Crystal	Case	Theory	Remark	Shortest In–C bond [angstrom]	Maximum In–C bond length [angstrom]	Bond length between adsorbate In and surface O [angstrom]	z coordinate relative to the highest non-hydrogen atom of the slab without adsorbate [angstrom]
amorphous Si2N2O with 1.7 NH2, 3.4 OH and 3.4 NH per nm²	In atom (bonded to 3 C, and to O of the surface) of intact adsorbed InMe3, coverage 0.85 per nm²	r2SCAN+rVV10	one small patch, and a learned potential made the glass; the surface is metastable, as it has a lower form	2.17	2.19	2.37	1.1